Calculated properties

[PBEsol] MoNb (space group Pm-3m, cubic): mean density of states in a window of roughly ±0.2 eV centred on E_F = 0.562 states/eV per atom, avg. Fermi velocity v_F = 8.646 10⁵ m/s, G_H = 89.05 GPa, Hill Young's modulus E_H = 236.8 GPa, ΔE (vs. P2/m phase) = -60.55 meV per atom, Poisson's ratio ν_H in the Hill approximation = 0.330
[r²SCAN] CdSnHg2Se4 (space group Pmmm): enthalpy of formation = -0.33 eV per atom